We ran GGA-PBEsol on Ag2Cu3Rh in No. 38 and found that its calculated bandgap energy is 0.0 eV.
We ran HSEsol on Al2P2SnO8 in No. 147 and found that its calculated bandgap energy is 0.0 eV.